Simulation summary

When Zr10CuAuSn6 (P-31m) is calculated with DFT-PBEsol (remark: doubtful: it includes the strain energy of another functional's geometry), the ΔE_mix vs. P63/mcm Zr₅CuSn₃ and P63/mcm Zr₅AuSn₃ is -0.719 meV atom⁻¹.